* CsRbLi4P2 (Pmm2): r²SCAN maximum zone-centre vibrational frequency of the computational cell 470.1 cm-1